BeCd3S4 (I-42m), native sulfur interstitial (S_{i}) by r²SCAN with HSE06 band edges -> FWHM at 300 K of the luminescence from electron capture by a centre of charge +1 0.38 eV